Computed values

Calculations on ABW-type RbAlSiO4 with r²SCAN yield a net moment of 0.00 μB per atom.
Calculations on Mg5GaSn (space group C2/m) with r²SCAN yield a net moment of 0.00 μB per atom.
With r2SCAN+U, we obtain for Li2Cr3TiO8 (space group R-3m) (remark: the magnetic order is undecided) a net moment of 0.57 μB per atom.
With r²SCAN, we obtain for Ho2O2Se (space group P-3m1) (remark: 4f moments left out) a net moment of 0.00 μB per atom.
With r²SCAN, we obtain for Ca4Co3O10 (space group P21/c) (remark: the magnetic order is undecided) a net moment of 0.18 μB per atom.
With r2SCAN+rVV10, we obtain for CdIn4Sb4Se (space group Cm) a net moment of 0.00 μB per atom.
With HSE06, we obtain for Sr4In6O13 (space group Iba2) a net moment of 0.00 μB per atom.
Calculations on Cd4BeSe5 (space group I-4) with HSEsol yield a net moment of 0.00 μB per atom.
With LDA, we obtain for CaLa3Te4 (space group Cmmm) a net moment of 0.00 μB per atom.
Calculations on ErCuGe (space group P63mc) with PBEsol (remark: 4f moments left out) yield a net moment of 0.00 μB per atom.
With r2SCAN+rVV10, we obtain for CdGa4As4Se (space group R3m) a net moment of 0.00 μB per atom.
With r²SCAN, we obtain for Fe13Si3 (space group Pm-3m) a net moment of 1.95 μB per atom.
Calculations on SrTe3O8 (space group P42/m) with HSE06+D3 yield a net moment of 0.00 μB per atom.
Calculations on Cd2Sn2As3P (space group C2) with HSE06+D3 yield a net moment of 0.00 μB per atom.
With r²SCAN, we obtain for Sc2CuSb4 (space group P-4m2) a net moment of 0.00 μB per atom.
Calculations on La3Pd3Al (space group Cmcm) with r²SCAN yield a net moment of 0.00 μB per atom.
Calculations on Ag7TaS6 (space group Pc) with r²SCAN yield a net moment of 0.00 μB per atom.
Calculations on Sc3MgAg4 (space group P4/mmm) with r²SCAN yield a net moment of 0.00 μB per atom.
Calculations on Ge8Te7Se (space group R3m) with r2SCAN+D4 yield a net moment of 0.00 μB per atom.
Calculations on Ag8ScAl7O16 (space group P1) with r²SCAN yield a net moment of 0.00 μB per atom.
Calculations on Sr3CuGe2 (space group Pnma) with r2SCAN+rVV10 yield a net moment of 0.00 μB per atom.
Calculations on Sr24Hf5TiO36 (space group P-3) with r²SCAN yield a net moment of 0.00 μB per atom.
Calculations on tetragonal Cr2B with r²SCAN yield a net moment of 0.00 μB per atom.
With r²SCAN, we obtain for MnFeGa (space group P63/mmc) a net moment of 2.00 μB per atom.
With r2SCANh, we obtain for CdAlSbTe (space group R3m) a net moment of 0.00 μB per atom.
Calculations on Fe5Ge (space group C2/m) with r²SCAN yield a net moment of 2.12 μB per atom.
Calculations on LaCu4AsP2 (space group P4/nmm) with r²SCAN yield a net moment of 0.00 μB per atom.
Calculations on YZnGe (space group P63/mmc) with r²SCAN yield a net moment of 0.00 μB per atom.
With r²SCAN, we obtain for Cu5Au4Ga (space group P-1) a net moment of 0.00 μB per atom.
With r²SCAN, we obtain for ZrFe5Si3 (space group P4/mmm) a net moment of 0.00 μB per atom.
Calculations on ZnInGaO4 (space group P2/m) with HSE06 yield a net moment of 0.00 μB per atom.
Calculations on CaDyNi4P4 (space group P4/mmm) with r²SCAN (remark: 4f moments left out) yield a net moment of 0.00 μB per atom.